Simulation summary

RhLa (Cmcm), (010) surface, La termination above Rh by r2SCAN -> La surface-atom displacement along the outward normal, referenced to the slab center 0.00 Å
CaMgOS (Pca21), (010) surface, ending in CaS over MgO by r2SCAN -> Ca surface-atom displacement along the outward normal, referenced to the slab center -0.06 Å, S surface-atom displacement along the outward normal, referenced to the slab center 0.05 Å